At the PBE level, a (10-10)-oriented 211 MAX phase vanadium aluminum carbide surface (12.6 Å film) shows a mean nearest-neighbor separation of 2.178 angstrom, a film thickness measured between the outermost atomic centers of 11.63 angstrom and a minimum nearest-neighbour distance of 1.957 angstrom. According to PBE, a (11-20)-oriented ordered W0.5Mo0.5N surface (P3m1) (7.4 Å film) has a mean nearest-neighbor separation of 1.993 angstrom, a film thickness measured between the outermost atomic centers of 6.254 angstrom and a minimum nearest-neighbour distance of 1.939 angstrom. According to PBE, the (101) surface of Ta2Si (I4/mcm) (9.8 Å film) has a mean nearest-neighbor separation of 2.586 angstrom, a film thickness measured between the outermost atomic centers of 8.255 angstrom and a minimum nearest-neighbour distance of 2.531 angstrom. According to PBEsol, the (0001) surface of 4H-Au (P63/mmc) (4.8 Å film) has a mean nearest-neighbor separation of 2.866 angstrom, a film thickness measured between the outermost atomic centers of 2.498 angstrom and a minimum nearest-neighbour distance of 2.866 angstrom. According to LDA, the (001) surface of CuAl5 (P2/m) (13.3 Å film) has a mean nearest-neighbor separation of 2.644 angstrom, a film thickness measured between the outermost atomic centers of 11.70 angstrom and a minimum nearest-neighbour distance of 2.569 angstrom. At the PBE level, a (11-20)-oriented TaNbCN surface (P3m1) (4.5 Å film) shows a mean nearest-neighbor separation of 2.105 angstrom, a film thickness measured between the outermost atomic centers of 2.817 angstrom and a minimum nearest-neighbour distance of 2.033 angstrom. According to PBE, the (11-20) surface of ZnGeN2 (R3m) (4.8 Å film) has a mean nearest-neighbor separation of 1.852 angstrom, a film thickness measured between the outermost atomic centers of 3.651 angstrom and a minimum nearest-neighbour distance of 1.775 angstrom. According to PBEsol, a (010)-oriented In2AlAs2Sb surface (Imm2) (4.3 Å film) has a mean nearest-neighbor separation of 2.562 angstrom, a film thickness measured between the outermost atomic centers of 4.254 angstrom and a minimum nearest-neighbour distance of 2.507 angstrom. At the r2SCAN level, the (010) surface of YScO3 (P21/m) (3.7 Å film) shows a mean nearest-neighbor separation of 2.054 angstrom, a film thickness measured between the outermost atomic centers of 2.254 angstrom and a minimum nearest-neighbour distance of 1.961 angstrom. At the PBE level, a (100)-oriented PdNiSi2 surface (Pmn21) (8.5 Å film) shows a mean nearest-neighbor separation of 2.315 angstrom, a film thickness measured between the outermost atomic centers of 6.716 angstrom and a minimum nearest-neighbour distance of 2.230 angstrom. At the PBEsol level, a (110)-oriented ScVSi4 surface (F222) (6.2 Å film) shows a mean nearest-neighbor separation of 2.475 angstrom, a film thickness measured between the outermost atomic centers of 5.394 angstrom and a minimum nearest-neighbour distance of 2.419 angstrom. According to PBE, the (111) surface of L12 La3In (Pm-3m) (14.7 Å film) has a mean nearest-neighbor separation of 3.464 angstrom, a film thickness measured between the outermost atomic centers of 11.70 angstrom and a minimum nearest-neighbour distance of 3.397 angstrom. At the PBEsol level, the (100) surface of CaMn2Ge2 (I4/mmm) (5.9 Å film) shows a mean nearest-neighbor separation of 2.517 angstrom, a film thickness measured between the outermost atomic centers of 4.104 angstrom and a minimum nearest-neighbour distance of 2.366 angstrom. According to PBEsol, a (10-10)-oriented HfZr2N3 surface (P-3m1) (11.1 Å film) has a mean nearest-neighbor separation of 2.164 angstrom, a film thickness measured between the outermost atomic centers of 9.806 angstrom and a minimum nearest-neighbour distance of 2.019 angstrom. At the PBEsol level, a (11-20)-oriented CdZnNF surface (P3m1) (10.2 Å film) shows a mean nearest-neighbor separation of 2.045 angstrom, a film thickness measured between the outermost atomic centers of 8.888 angstrom and a minimum nearest-neighbour distance of 1.875 angstrom. At the PBE level, a (11-20)-oriented CuPt-ordered In0.5Ga0.5Sb surface (9.1 Å film) shows a mean nearest-neighbor separation of 2.729 angstrom, a film thickness measured between the outermost atomic centers of 7.735 angstrom and a minimum nearest-neighbour distance of 2.673 angstrom. According to PBEsol, the (11-20) surface of GaAl2As2Sb (P3m1) (4.1 Å film) has a mean nearest-neighbor separation of 2.443 angstrom, a film thickness measured between the outermost atomic centers of 2.987 angstrom and a minimum nearest-neighbour distance of 2.398 angstrom. At the PBEsol level, a (010)-oriented FeCoB2 surface (Pmc21) (3.9 Å film) shows a mean nearest-neighbor separation of 1.857 angstrom, a film thickness measured between the outermost atomic centers of 2.780 angstrom and a minimum nearest-neighbour distance of 1.690 angstrom. According to PBEsol, a (11-20)-oriented VNbN2 surface (P-6m2) (4.3 Å film) has a mean nearest-neighbor separation of 1.988 angstrom, a film thickness measured between the outermost atomic centers of 2.811 angstrom and a minimum nearest-neighbour distance of 1.909 angstrom. According to PBEsol, a (11-20)-oriented AlNb2 surface (P63/mmc) (9.3 Å film) has a mean nearest-neighbor separation of 2.688 angstrom, a film thickness measured between the outermost atomic centers of 7.629 angstrom and a minimum nearest-neighbour distance of 2.625 angstrom. According to r2SCAN, a (100)-oriented ordered Mg0.2Zn0.8O surface (C2/m) (17.4 Å film) has a mean nearest-neighbor separation of 2.031 angstrom, a film thickness measured between the outermost atomic centers of 16.32 angstrom and a minimum nearest-neighbour distance of 1.846 angstrom. At the r2SCAN level, a (11-20)-oriented RuPt surface (P-6m2) (5.5 Å film) shows a mean nearest-neighbor separation of 2.555 angstrom, a film thickness measured between the outermost atomic centers of 4.021 angstrom and a minimum nearest-neighbour distance of 2.494 angstrom. At the PBE level, the (10-10) surface of Al5GaAs6 (P31m) (12.1 Å film) shows a mean nearest-neighbor separation of 2.455 angstrom, a film thickness measured between the outermost atomic centers of 10.53 angstrom and a minimum nearest-neighbour distance of 2.418 angstrom. At the PBE level, a film with its surfaces parallel to the (100) planes of Ta2Ga3 (about 10 Å thick ({310} on the underlying cubic axes), with Al for the outermost Ga) shows a mean nearest-neighbor separation of 2.718 angstrom, a thickness between the outermost atoms of 8.708 angstrom and a distance from a substituent to the closest unsubstituted atom of the slab of 2.654 angstrom.